Computed values

Formula & Symmetry & Functional & L* value & CIELAB a* & b* value & CIELAB chroma C* \\
\hline
BaZnInGa₂ & Imm2 & r2SCAN meta-GGA & 80 & 4 & -3 & 5 \\